r2SCAN+rVV10 predicts that Sr2AuTe (Cmcm) has a field gradient Vzz (Au) of 11.1 ×10²¹ V/m², a field gradient's asymmetry (Au) of 0.88, a quadrupole coupling size (Au) of 146 MHz and a highest NQR line (Au) of 82.0 MHz.

r2SCAN gives monoclinic MoPd4Pt (#10) a field gradient Vzz (Pt) of 7.78 ×10²¹ V/m² and a field gradient's asymmetry (Pt) of 0.24.

r2SCAN+rVV10 with HSE06 band edges gives PbS(100) covered by HfN(100) (remark: this method failed a lab check: a barrier's change between two metals on one substrate) an electron barrier of 0.05 eV.

r2SCAN with HSE06 band edges predicts that Al_Zn in tetragonal Mg6CdZnO8 (#123) (in the growth environment that most promotes this defect) (remark: further charges may be stable) has a formation energy with Fermi level in mid gap of 0.25 eV.

HSE06 gives hexagonal Cs6InS4 (#186) a calculated band gap of 0.67 eV.

r2SCAN+rVV10 shifted to the HSE06 gap gives triclinic NaSeBr4 (#2) a direct absorption at 589 nm of 8.8 per μm.

r2SCAN+SOC gives hexagonal ZrFe6Ge6 (#191) a magnetic anisotropy constant of -0.79 MJ/m³ and a magnetic anisotropy energy of -0.15 meV per magnetic atom.

r2SCAN gives cubic Tb2Ti2O7 (terbium titanate) (#227) an electron polaron mass of 2.2 m_e.

r2SCAN gives the 197Au Mössbauer spectrum of Ag5Au2In (Pbam) a quadrupole splitting (Au) of -0.39 mm/s, a field gradient Vzz (Au) of -3.68 ×10²¹ V/m² and a field gradient's asymmetry (Au) of 0.02.

r2SCAN predicts that orthorhombic SrAgZn2Sn (#44) has an elastic constant (C44) of 10.4 GPa and an elastic constant (C55) of 8.8 GPa.

r2SCAN+rVV10 and r2SCAN gives orthorhombic Ca3MgTe4 (#65) a hole polaron mass of 0.76 m_e.

r2SCAN with HSE06 band edges predicts that vanadium incorporated on the lithium sublattice in triclinic Cs3LiTi7O16 (#1) (in the growth environment that most promotes this defect) (remark: further charges may be stable) has a formation energy with Fermi level at valence band top (charge 0) of 0.17 eV.

r2SCAN+rVV10 with HSE06 band edges gives ZnTe(110) on BiSe2(100) a valence offset (film less substrate) of -0.27 eV and a conduction offset (film less substrate) of 1.06 eV.

r2SCAN+rVV10 predicts that K2BiAuCl6 (P1) has a quadrupole coupling size (Au) of 479 MHz and a highest NQR line (Au) of 240 MHz.

r2SCAN gives the 193Ir Mössbauer spectrum of monoclinic Sr3IrAg (#12) a quadrupole splitting (Ir) of 0.74 mm/s, a field gradient Vzz (Ir) of 4.48 ×10²¹ V/m² and a field gradient's asymmetry (Ir) of 0.66.

r2SCAN+U shifted to the HSE06 gap gives monoclinic TbVO3 (#14) (remark: 4f levels left out) an onset of direct absorption at 1 per μm of 2.99 eV, a calculated onset above band gap of 0.19 eV, an onset of direct absorption at 10 per μm of 3.07 eV, a direct absorption at 589 nm of 0.00 per μm and an efficiency of an ideal solar cell 0.5 μm thick by direct absorption of 4.1 %.